Calculated properties

Co3Ni4Cu3 in P3m1, +2% biaxial strain in the (0001) plane by r2SCAN (remark: doubtful) -> magnetization M 0.79 Bohr magnetons per atom
Mg3Na2P2S in P4/mmm, biaxially strained by -2.4% in the (001) plane, cell otherwise fixed by SevenNet-0 (machine-learned potential) (remark: without LO-TO splitting) -> highest phonon wavenumber at q = 0 (without LO–TO splitting) 384 cm^-1